We ran r²SCAN+rVV10 on a surface Si atom (bonded to Si and 2 Ge, and to C of the adsorbate; 0.5 Å below the adsorbate-free surface's top heavy atom) beside intact adsorbed hexafluorobutadiene on bare Si0.5Ge0.5(100), with buckled dimers (p(2×2)) (coverage 0.82 per nm²) (remark: one random arrangement of the alloy) and found that its silicon–silicon bond length is 2.35 angstrom, its minimum Si–Ge bond length is 2.39 angstrom, its longest Si–Ge bond is 2.40 angstrom and its Si(surface)-C(adsorbate) bond distance is 1.95 angstrom.